{"compound": "reaction 6 Ir(s) + Si2H6(g) → 2 Ir3Si(s) + 3 H2(g)", "method": "optB88-vdW//rev-vdW-DF2", "remark": "not checked against measurements", "electronic reaction energy [eV]": -3.03, "reaction free energy with each gas at 1 bar (200 °C) [eV]": -4.03, "reaction free energy with each gas at 1 bar (300 °C) [eV]": -4.21, "reaction free energy with each gas at 1 bar (400 °C) [eV]": -4.39}
{"compound": "gaseous MnO", "system": "name: manganese monoxide", "method": "CCSD(T)//ωB97X-D3(BJ)", "remark": "not checked against measurements; spin-contaminated", "vertical electron affinity [eV]": 1.32, "adiabatic electron affinity [eV]": 1.37, "anion vertical detachment energy [eV]": 1.38}
{"compound": "formation of cyclo[C(CCH)CHCHCHCH]* and H* from cyclo[C(CHCH)CHCHCHCH]* on the Mo(110) facet", "method": "harmonic transition-state theory on r2SCAN+rVV10//rev-vdW-DF2", "remark": "the same calculation in rev-vdW-DF2 missed its lab check on barriers", "log10 of the forward rate constant in s⁻¹ (200 °C)": 7.8, "log10 of the forward rate constant in s⁻¹ (300 °C)": 8.7, "log10 of the forward rate constant in s⁻¹ (400 °C)": 9.4, "log10 of the backward rate constant in s⁻¹ (300 °C, per site at unit coverages)": 3.9}
{"compound": "[CrF(H2O)5]⁺(aq)", "system": "octahedral, quintet", "method": "B3LYP-D4/C-PCM with no outer waters", "highest harmonic wavenumber [cm-1]": 3841}